{"compound": "Ba2CaReO6", "space_group": "Fm-3m", "method": "PBE", "formation energy [eV/atom]": -2.53}
{"compound": "Ac4Cu3IrO12", "space_group": "C2/m", "method": "r2SCAN", "formation energy [eV/atom]": -2.29}
{"compound": "AcRh2Zn2", "space_group": "I4/mmm", "method": "PBE", "formation energy [eV/atom]": -0.52}
{"compound": "NaCaAu3P2", "space_group": "R-3m", "system": "no spin", "method": "r2SCAN", "formation energy [eV/atom]": -0.55}